We ran r2SCAN on Zr3NiIrPtAl3 (space group P-6) and found that its C_abs/V of a small sphere in water (400–700 nm) is 13 μm²/μm³ and its C_abs/V of a small sphere in water (700–1350 nm) is 3.9 μm²/μm³.